thallium scandium protactinium selenide (Tl2Sc2PaSe6) [C2/m, No. 12] by r²SCAN+rVV10 shifted to the HSE06 gap -> calculated onset above band gap 0.01 eV, onset of direct absorption at 10 per μm 3.84 eV, direct absorption at 589 nm 5.1 per μm, efficiency of an ideal solar cell 0.5 μm thick by direct absorption 20.1 %